Simulation summary

| Crystal | Method | Remark | Segregation energy from its most stable site in bulk Rh (negative if bound) [eV] |
|---|---|---|---|
| Au diffusion along the Σ11 (113)[1-10] symmetric tilt grain boundary in fcc Rh | PBEsol | the same calculation in r2SCAN missed its lab check | -0.32 |